Computed values

Ga1 P1, point defect Ge_{P}, charge 0, spin 1/2, about C1 symmetry, nucleus: P with 4 Ga at 2.35 to 2.37 Å, 3.91 Å from the atom with the most spin by r²SCAN on HSE06 geometries (remark: sensitive to the k-mesh; the isotropic part lacks core polarization) => A_iso(³¹P) 31.7 MHz, b(³¹P) (A∥ = a + 2b) 18.6 MHz
H₂ on the (211) surface of rhodium precovered with 5.6 chlorine atoms per nm², slab area 1.07 × 10⁻¹⁴ cm² per cell by rev-vdW-DF2 (remark: this method missed its lab check on clean surfaces; it may split as it lands) => coverage-induced change in adsorption energy from the clean surface (positive if weaker) 0.31 eV
clean Pt(111), Ga atom (in CH3Ga; bonded to C, and to 3 Pt of the surface) of reacted GaMe3 (split into CH3Ga (on Pt) and 2 × CH3 (on Pt)), adsorbed at a surface density of 0.94 × 10¹⁴ per cm² by RPBE ΔSCF on r²SCAN+rVV10 geometries (remark: not checked against measurements; other products may be lower) => work-function-corrected Ga 2p3/2 core-level shift relative to Ga bonded to 3 C in gaseous GaMe3 (adsorbate-free surface Φ added) -1.20 eV
amorphous InGaZnO4 of low density (5.53 g/cm³), O atom (neighbours Ga at 1.96 Å (which has 4 O), In at 2.21 Å (5 O), In at 2.21 Å (5 O), In at 2.23 Å (6 O)), defect-free, quenched sample 8, 1 eV broadening, energy scale calibrated to ZnO's measured peak by r²SCAN with half a core hole (remark: not checked against measurements; a learned potential made the glass) => O K-edge absorption cross section at the 1st of 4 peaks 1.13 Mb, O K-edge XANES peak height (absolute cross section, 2nd of 4 peaks) 0.90 Mb, oxygen K-edge X-ray absorption cross section at peak 3 of 4 0.98 Mb, O K-edge NEXAFS peak height (absolute cross section, 4th of 4 peaks) 0.46 Mb
Al1 N1, Be_{Al}-C_{N}, charge +4, C1 symmetry, atom: the defect's C, with 2 N, 1 Be and 1 Al as neighbours by r2SCAN => on-site IFC along the stiffest principal axis (rest of the lattice fixed) 40.9 eV/Å², on-site force constant along the intermediate principal axis (all other atoms fixed) 32.2 eV/Å², smallest eigenvalue of the on-site force-constant matrix with all other atoms held fixed 12.5 eV/Å²
α-cristobalite SiO2(101) with 4.9 single silanols per nm², C atom (in C10H11HfO; bonded to H, 2 C and Hf; one of 10 alike) of the adsorbed product of the step O-Hf(C5H5)2Cl* + H2O → O-Hf(C5H5)2(OH)* + HCl (earlier: HfCp2Cl2 binds at O-H and loses Cl as HCl), coverage 0.61 per nm² by r²SCAN ΔSCF on r²SCAN+rVV10 geometries (remark: not checked against measurements; the product may have lower forms) => core-level C 1s binding-energy shift (relative to C bonded to H, 2 C and Hf in gaseous HfCp2Cl2) -0.19 eV
Al2 Cu1 (I4/mcm), C16-type structure, tensile axis [100], uniaxial stress state by r2SCAN => volume strain εV in tension at ε = 9.4% 4.0 %, volume strain εV in tension at ε = 10% 4.1 %, volume strain εV in tension at ε = 11.2% 4.4 %, volume strain εV in tension at ε = 11.9% 4.4 %, volume strain εV in tension at ε = 12.5% 4.2 %
C2 Si1 Ti3 (P6₃/mmc), interstitial beryllium diffusion by r2SCAN => Bader charge on Be in the most stable configuration 1.10 e, magnetic moment of Be in the lowest-energy state 0 μB, relaxation volume Ω_rel of the lowest-energy state 4.1 Å3, shortest Be-Si distance in the lowest-energy state 2.12 Å, shortest Be-Ti distance in the lowest-energy state 2.64 Å
(2×1) Ge(100) with one hydrogen atom chemisorbed on each atom of the surface dimers, etch step (*Ge)2(*GeH)Ge• + CHF3(g) → (*Ge)2(*GeH)GeF + CHF2(g) (the dangling bond taking F from CHF3), simulation box with 1.28 nm² in-plane area by transition-state theory on RPBE//r²SCAN+rVV10 (remark: r2SCAN+rVV10 missed its lab check on barriers; semilocal DFT tends to lower or remove radicals' barriers) => log₁₀[r(1 Torr, 25 °C)/s⁻¹] for reaction from the gas phase (r per free site) -18.7, log₁₀[r(1 Torr, 250 °C)/s⁻¹] for reaction from the gas phase (r per free site) -9.2, log₁₀[r(1 Torr, 600 °C)/s⁻¹] for reaction from the gas phase (r per free site) -3.9
Al3 Os2 (I4/mmm), freestanding 3.09 nm thick membrane with (101) surface orientation, made, 51-layer slab, Al-terminated on both sides, outermost Al–Al interlayer spacing 0.59 Å before relaxation, transport along [11̄1̄] at 300 K by PBEsol + non-self-consistent spin-orbit coupling on rescaled r²SCAN geometries (remark: not checked against measurements; functionals differ widely on its moments; run without spin, though it may be magnetic) => ballistic conductance divided by width (Gb/W) 7.44 G₀/nm, ballistic conductance per unit area 0.186 ×10¹⁵ S/m², ballistic conductance per area normalized to the bulk value 0.646, conductivity ratio σ/σ_bulk assuming equal, constant relaxation times 0.427
B1 N1 (F4̄3m), substitutional vanadium impurity at the boron site by r2SCAN => distance between V and its nearest neighbor N in the +1 charge state 1.78 Å, V off-site displacement, q = +1 0.03 Å, distance between V and its nearest neighbor N in the -1 charge state 1.85 Å, V off-site displacement, q = -1 0.07 Å
TiAl3 (I4/mmm), D022 structure, in shear on (001) along [110], other stresses relaxed by r2SCAN (remark: past the first instability in r2SCAN) => elastic strain energy per atom at a shear strain of 21% 197.4 meV per atom, elastic strain energy per atom at a shear strain of 22.8% 226.0 meV per atom, elastic strain energy per atom at a shear strain of 24.5% 254.6 meV per atom, elastic strain energy per atom at a shear strain of 28% 308.8 meV per atom
amorphous phase of In-Ga-Zn-O with 1:4:1 cation stoichiometry, O atom (bonded to 1 In, 1 Ga and 1 Zn; 3.33 Å from the defect) at an O vacancy holding one H (charge +1; as H on metal; the missing O was bonded to 1 In and 2 Ga; nearest metals Ga at 2.1 Å, In at 2.5 Å, Ga at 2.6 Å, Ga at 3.2 Å and Ga at 3.4 Å) by r2SCAN (remark: such values missed their lab check; a learned potential made the glass) => electric quadrupole coupling constant C_Q of the O-17 nucleus -4.07 MHz, EFG asymmetry parameter η 0.77
SiH₃CH₃* scission to SiH₂CH₃* + H* on Si-terminated IrSi (011) (axis convention b < a < c) precovered by 7.6 Si nm⁻², slab area 1.57 × 10⁻¹⁴ cm² per cell by rev-vdW-DF2 (remark: this method missed its lab check on clean surfaces' barriers; the clean surface's value is doubtful) => ΔEa,app (covered − clean), with gas-phase reference states 0.18 eV
monoclinic hafnia, technetium replacing hafnium, charge +1, spin 1, about C1 symmetry, nucleus: O with 1 Tc at 2.06 Å and 3 Hf at 2.17 to 2.28 Å, 2.06 Å from the atom with the most spin by PBEsol on HSE06 geometries => isotropic hyperfine interaction with the oxygen-17 nucleus -1.05 MHz, anisotropic ¹⁷O hyperfine coupling constant b (A∥ = a + 2b) -3.13 MHz, ¹⁷O nuclear quadrupole coupling e²Qq/h -3.78 MHz, site spin magnetisation (Voronoi-cell integration) 0.054 electrons
4H-SiC, N_{C}-O_{C}, hk configuration on the C sublattice, M = 1 μB (q = 0) and 0 μB (q = -1), metastable geometry in the 0 charge state by HSE06 (remark: one charge is never the lowest (negative U); it has rearranged away from the named sites; one vibration describes it poorly; such barriers missed their lab check, and real ones can be far lower) => classical barrier to electron trapping by the defect in charge state 0, from configuration-coordinate curves 0.20 eV
argutite (GeO₂), As_{Ge}-As_{Ge}, charge +1, spin 1/2, about C2v symmetry, nucleus: As with 6 O at 1.81 to 1.87 Å, part of the defect, 2.95 Å from the atom with the most spin by r²SCAN on HSE06 geometries (remark: this charge is never the stable one; the isotropic part lacks core polarization; in a test radical the isotropic part was over 25% off the all-electron value) => Fermi contact hyperfine constant of ⁷⁵As 497 MHz, ⁷⁵As anisotropic hyperfine constant b (A∥ = a + 2b) 0.76 MHz
H diffusion along the coincidence interface of Rh(111) with N-terminated wurtzite AlN(000-1), coincidence-site match of 4:3 surface cells, θ = 30°, AlN strain -0.1%, -0.1% by PBEsol (remark: the same calculation in r2SCAN missed its lab check; an idealized interface) => activation energy for migration of interstitial H along [1̄01] 0.30 eV, activation energy for migration of interstitial H along [12̄1] 0.30 eV
reaction Ru(C2H5)Cp(CO)2* → Ru(C2H4)Cp(CO)2* + H* on Ru(10-15) precovered with 1.8 (Cp) per nm², slab area 1.69 × 10⁻¹⁴ cm² per cell by RPBE//rev-vdW-DF2 (remark: the barrier may be far too high, as the path may not begin at the reactant's lowest pose; it binds differently on the clean surface) => ΔEa,app (covered − clean), with gas-phase reference states 0.27 eV
B/Mo(211) (single adatom) by RPBE (remark: the same calculation in r2SCAN+rVV10 missed its lab check on barriers) => Ed (hopping, easiest direction) 0.798 eV
In-Zn-O in the amorphous phase (In:Zn at. ratio 1:1), In atom (bonded to 5 O; 3.59 Å from the defect) at interstitial H (charge -1; as a hydroxyl; nearest metals In at 2.6 Å, In at 2.7 Å, In at 3.2 Å, In at 3.2 Å and In at 3.4 Å) by HSE06 on r²SCAN geometries (remark: such values missed their lab check, which had only other elements; a learned potential made the glass; it may ionize in a larger cell; metals trap two of the electrons, and in HSE06 such forms are almost never as stable as charge +1) => nuclear quadrupole interaction constant C_Q(¹¹⁵In) -308 MHz
hydroxylated (1̄11) surface of monoclinic ZrO₂ with 4.5 bridging OH groups per nm², C atom (bonded to 2 H, O and C; one of 3 alike) of intact adsorbed (3-aminopropyl)triethoxysilane, adsorbed at a surface density of 0.75 × 10¹⁴ per cm² by PBEsol ΔSCF on r²SCAN+rVV10 geometries (remark: not checked against measurements; a bond of the surface opens) => core-level C 1s binding-energy shift (relative to C bonded to 2 H, O and C in gaseous APTES) -0.27 eV
the reaction SiH3CH3* → CH3* + SiH3* on Si-terminated tetragonal MoSi2(112) precovered with 4.0 PF3 per nm², 1.24 nm² cell by rev-vdW-DF2 (remark: this method missed its lab check on clean surfaces' barriers; the surface itself rearranges; the layer rearranges into a lower form than its reference; the layer has a lower arrangement that the search missed; counts from the reactant's rearranged layer; the top may be too high, as its layer is in a higher form than the reactant's; the search may have missed a lower arrangement of the layer; only an estimate, as no saddle converged) => forward barrier Ea,fwd, referenced to the adsorbed reactant 2.09 eV
clean Co(0001), O atom (in C4O4W; bonded to C, and to Co of the surface) of the adsorbed product of the step W(CO)5* → W(CO)4* + CO* (earlier: W(CO)6 dissociates at its bond to CO), adsorbed at a surface density of 1.19 × 10¹⁴ per cm² by r²SCAN on r²SCAN+rVV10 geometries (remark: the product may have lower forms) => ground-state partial charge on O from Bader analysis -1.15 e, final-state partial charge on O from Bader analysis, including the charge of the core hole -0.77 e, adsorbate Bader electron gain in the core-hole state (overstates charge transfer) 0.91